Formula  Space group  System  Functional  Remark  Result
PdAg4Au7  P-1  (122) surface  DFT-r2SCAN  -  work function φ 4.89 eV
AgVCl5  C2/c  -  DFT-HSE06  the magnetic order is undecided  magnetic moment per atom 0.14 μ_B/atom
Mg2TiO4  P4322  -  DFT-HSE06  -  theoretical min. direct gap 5.23 eV
Ti5Zn2Ga  I4/mmm  -  DFT-r2SCAN  the magnetic order is undecided  largest atomic magnetic moment 0.57 μ_B; net magnetization 0.21 T; modulus of the electron spin polarization P(EF) 5 %